rhombohedral CuGaSn (#166)
functional: PET-OMAD-S (machine-learned potential)
bulk modulus B: 71 GPa

trigonal tantalum digermanide (#153)
functional: LDA
average DOS within approximately ±0.4 eV of the Fermi level: 0.322 states/eV per atom

Heusler NbNi₂Sn
functional: PBEsol
average DOS within approximately ±0.4 eV of the Fermi level: 0.717 states/eV per atom

tetragonal Co₂PtSi₂ (100) (#127), 9.9 Å thick film
functional: HSE06
remark: doubtful
E_vac − EF: 4.87 eV

rhombohedral ordered Cd₀.₅Zn₀.₅O (#160), Zn_Cd× (site 2 of 2), supercell of 32 atoms
functional: HSE06
calculated largest energy gap near the Fermi level: 1.364 eV
calculated E_gap (HOMO-LUMO): 1.364 eV

Y2Pt3Al (P63/mmc)
functional: r2SCAN
average DOS within approximately ±0.4 eV of the Fermi level: 0.461 states/eV per atom

rhombohedral In₆NP₄As (#146), Vac_In× (site 4 of 4), supercell of 24 atoms
functional: PBEsol
calculated E_gap (HOMO-LUMO): 0.000 eV

Fe₂Ge, slab model of the (110) surface, ca. 11 Å thick, outermost iron exchanged for cobalt
functional: HISS
average DOS within approximately ±0.2 eV of the Fermi level: 0.262 states/eV per atom
spin polarization ratio near the Fermi energy: -3.08 %
maximum local spin moment: 3.050 Bohr magnetons